Sc2ZrCo3Si3 in Pnma
functional: DFT-r2SCAN
net magnetic moment μ: 0.0 μB/atom

Sc5O in C2/c
functional: DFT-r2SCAN
remark: the magnetic order is undecided
net magnetic moment μ: 0.1 μB/atom